{"compound": "MgGeAs2", "space_group": "I-42d", "system": "Fe substituting for Ge", "method": "the study of a defect (r²SCAN, against HSE06's band edges)", "defect formation enthalpy at mid-gap E_F under the growth conditions most favourable to the defect [eV]": 1.24}